At the PET-MAD-S 1.6 (machine-learned potential) level, Zr3C2 (space group P-3m1) (+1.5% (11-20) biaxial strain, out-of-plane dimension fixed) shows a lowest zone-center optical phonon frequency (negative if imaginary) of 114.2 cm-1. According to GGA-PBEsol, Co5Al4Ge (space group P4/mmm) (ε = +1% along [001], all other strain components zero) has a lowest zone-center optical phonon frequency (negative if imaginary) of 87.82 cm-1. According to BEEF-vdW, ordered Sc0.5Al0.5N (space group R3m) (+3% (0001) biaxial strain, out-of-plane dimension fixed) has a lowest zone-center optical phonon frequency (negative if imaginary) of 182.1 cm-1. At the SevenNet-l3i5 (machine-learned potential) level, Fe2Si (space group P-3m1) (+1% (0001) biaxial strain, out-of-plane dimension fixed) shows a lowest zone-center optical phonon frequency (negative if imaginary) of 143.4 cm-1. According to EAM (force field), AuAg2 (space group C2/m) (-2.25% (001) biaxial strain, out-of-plane dimension fixed) has a lowest zone-center optical phonon frequency (negative if imaginary) of 66.58 cm-1. At the PET-MAD-S 1.6+D3(BJ) (machine-learned potential) level, ordered AlP0.875As0.125 (space group F-43m) shows a lowest zone-center optical phonon frequency (negative if imaginary) of 91.45 cm-1, an average lattice thermal conductivity at room temperature of 64.58 W/m-K and a directionally averaged lattice thermal conductivity at room temperature without isotope scattering of 64.58 W/m-K. According to rVV10, HfWSe2Te2 (space group P-6m2) (on the lattice of VWSe2Te2) has a lowest zone-center optical phonon frequency (negative if imaginary) of 24.38 cm-1. At the MACE-MPA-0 (machine-learned potential) level, ZrCoPtZn (space group F-43m) (with the lattice vectors of ZrCoNiZn) shows a lowest zone-center optical phonon frequency (negative if imaginary) of 170.3 cm-1. According to GGA-PBEsol, In3Ga2P4As (space group Imm2) (-1.5% biaxial strain in the (001) plane, other dimensions held) has a lowest zone-center optical phonon frequency (negative if imaginary) of 46.61 cm-1. According to SevenNet-0 (machine-learned potential), AlGa2SbO7 (space group Cm) has a lowest zone-center optical phonon frequency (negative if imaginary) of 14.09 cm-1. At the DFT-LDA level, Ca2PH (space group P-3m1) shows a lowest zone-center optical phonon frequency (negative if imaginary) of -411.2 cm-1. According to SevenNet-l3i5 (machine-learned potential), CaPd3B (space group P4mm) has a lowest zone-center optical phonon frequency (negative if imaginary) of 91.97 cm-1. According to r²SCAN, MgCdZnS3 (space group P1) (on the lattice of MgCdZnSe3) has a lowest zone-center optical phonon frequency (negative if imaginary) of 60.40 cm-1, a mean electronic dielectric constant ε_∞ of 4.869 and a zero-frequency electronic refractive index (directional average) of 2.207. According to SevenNet-0 (machine-learned potential), CrNi2 (space group Cmcm) has a lowest zone-center optical phonon frequency (negative if imaginary) of 126.5 cm-1. According to HSE, Mo2N (space group P-31m) (with the lattice vectors of Ta2N) has a lowest zone-center optical phonon frequency (negative if imaginary) of 119.0 cm-1. According to PET-MAD-S 1.6+D3(BJ) (machine-learned potential), Sn3SeS5 (space group P3m1) (+1.5% biaxial strain in the (0001) plane, other dimensions held) has a lowest zone-center optical phonon frequency (negative if imaginary) of 22.85 cm-1. At the r²SCAN level, ScSb2S4Br (space group C2/m) shows a lowest zone-center optical phonon frequency (negative if imaginary) of 33.61 cm-1. According to GGA-PBEsol, AuAsO4 (space group I-4) has a lowest zone-center optical phonon frequency (negative if imaginary) of 167.8 cm-1, a mean electronic dielectric constant ε_∞ of 5.138, an average lattice thermal conductivity at room temperature of 16.12 W/m-K, a κ_L (⊥ c, 300 K) of 21.23 W/m-K, a lattice thermal conductivity in the c direction at room temperature of 5.883 W/m-K and a directionally averaged lattice thermal conductivity at room temperature without isotope scattering of 16.12 W/m-K. According to GFN1-xTB (tight binding), ordered In0.5Ga0.5As0.5P0.5 (space group P-4m2) has a lowest zone-center optical phonon frequency (negative if imaginary) of 31.63 cm-1. At the SevenNet-l3i5 (machine-learned potential) level, ZnZr3 (space group Pmmn) shows a lowest zone-center optical phonon frequency (negative if imaginary) of 28.13 cm-1. At the GGA-PBEsol level, ordered Rb0.5K0.5CaSb (space group P4mm) shows a lowest zone-center optical phonon frequency (negative if imaginary) of 48.74 cm-1, a mean electronic dielectric constant ε_∞ of 6.229 and a zero-frequency electronic refractive index (directional average) of 2.496. According to r²SCAN, ordered Mg0.4Hg0.2Zn0.4Te (space group R3m) (P = 0.5 GPa) has a lowest zone-center optical phonon frequency (negative if imaginary) of 17.42 cm-1. At the PET-MAD-S 1.6 (machine-learned potential) level, ordered Y2Hf0.5Zr0.5N3 (space group C2/m) shows a lowest zone-center optical phonon frequency (negative if imaginary) of 114.1 cm-1. According to MACE-MPA-0+D3(BJ) (machine-learned potential), PH4Br (space group P4/nmm) has a lowest zone-center optical phonon frequency (negative if imaginary) of 70.98 cm-1.